Computed values

free-standing (112) slab of tetragonal (P42/nmc) HfO<sub>2</sub> with 8 cation layers, planes indexed in a 3.6 Å × 3.6 Å × 5.2 Å cell, peroxide-type O adatom coverage of 1 per 36 Å² cell on each face; one-shot HSE06 on r²SCAN+rVV10 orbitals and geometries (remark: not checked against measurements); γ<sub>surf</sub> (mean of both faces, relative to the crystal and free O2 at 0 K) 1.46 J/m²; E − E<sub>ref</sub> (ref.: bulk monoclinic P21/c with isolated O<sub>2</sub> at 0 K) 568.8 meV per cation; relative energy of the parent bulk polymorph, referenced to bulk monoclinic P21/c 155.5 meV per cation; E<sub>ads</sub> per O bound as peroxide (vs. bare film + O<sub>2</sub>, negative if favorable) -0.536 eV; IP − IP_bare (each from the bulk valence band edge and averaged over both faces) 1.83 eV
polar o-phase (Pca21) Hf<sub>0.5</sub>Zr<sub>0.5</sub>O<sub>2</sub> (011) film with 8 layers of metal ions and vacuum on both sides, P<sub>s</sub> along c, interleaved Hf and Zr atomic layers, H⁺(ads) on the negative surface and OH⁻(ads) on the positive, 1 each per 37 Å² cell; r²SCAN+rVV10 (remark: not checked against measurements); γ<sub>surf</sub> (mean of both faces, relative to the crystal and free H2O at 0 K) 1.40 J/m²; E − E<sub>ref</sub> (ref.: bulk monoclinic P21/c with isolated H<sub>2</sub>O at 0 K) 446.7 meV per cation; relative energy of the parent bulk polymorph, referenced to bulk monoclinic P21/c 38.7 meV per cation
vacuum-separated ZrO<sub>2</sub> (-101) slab containing 8 cation layers and constructed from the monoclinic structure (space group P21/c), adsorbate density 4 H<sub>2</sub>O/35 Å² on each face; r²SCAN on r²SCAN+rVV10 geometries (remark: the same calculation in r2SCAN+rVV10 missed its lab check); γ<sub>surf</sub> (mean of both faces, relative to the crystal and free H2O at 0 K) -0.57 J/m²; integral adsorption energy per H<sub>2</sub>O, starting from the uncovered film (negative for exothermic uptake) -1.125 eV